Computed values

cubic Ba2SnSbO6 (Fm-3m, No. 225); r2SCAN; magnetization M 0.00 μB per atom
PdSnSe (Pca21); r2SCAN+rVV10; magnetization M 0.00 μB per atom
Ga4GeSiS2 (I-4); r2SCAN; magnetization M 0.00 μB per atom
trigonal Ag2AuI3 (P3m1, No. 156); r2SCAN; magnetization M 0.00 μB per atom
orthorhombic SnOsSe (Pmn21, No. 31); r2SCAN+rVV10; magnetization M 0.00 μB per atom
YCoO3 (Pnma); r2SCAN; magnetization M 0.00 μB per atom
trigonal iron thiogallate; r2SCAN; magnetization M 0.00 μB per atom
Hf2Ti2Cu3 (P6/mmm); r2SCAN; magnetization M 0.00 μB per atom
cubic Ti2TcAl (Fm-3m, No. 225); r2SCAN; magnetization M 0.00 μB per atom
rhombohedral Ba2B3S6Cl (R32, No. 155); HSE06; magnetization M 0.00 μB per atom
monoclinic NaYGeS4 (P21, No. 4); r2SCAN; magnetization M 0.00 μB per atom
CsLuF4 (Cmcm); r2SCAN; magnetization M 0.00 μB per atom
tetragonal Lu2PS (P4/mmm, No. 123); r2SCAN; magnetization M 0.00 μB per atom
tetragonal Cu3In3Te4I4 (P-4, No. 81); r2SCAN+rVV10; magnetization M 0.00 μB per atom
ScMoTcOs (F-43m); r2SCAN; magnetization M 0.00 μB per atom
NaBa4Zn2Ga3Bi (P-6m2); r2SCAN; magnetization M 0.00 μB per atom
ThTiCl8 (C2); r2SCAN+rVV10; magnetization M 0.00 μB per atom
trigonal Lu4O5S (P-3m1, No. 164); rev-vdW-DF2; magnetization M 0.00 μB per atom
rhombohedral K2Mg2H3F3 (R-3m, No. 166); r2SCAN+rVV10; magnetization M 0.00 μB per atom
hexagonal YbBeSi (P63/mmc, No. 194); BEEF-vdW; magnetization M 0.00 μB per atom
cubic La3Sb (Pm-3n, No. 223); r2SCAN; magnetization M 0.00 μB per atom
orthorhombic Cd3Te3O8Cl2 (P21212, No. 18); r2SCAN+D4; magnetization M 0.00 μB per atom
rhombohedral NbSbS2 (R-3m, No. 166); LDA; magnetization M 0.00 μB per atom
cubic TiTc2Sb (Fm-3m, No. 225); r2SCAN; magnetization M 0.00 μB per atom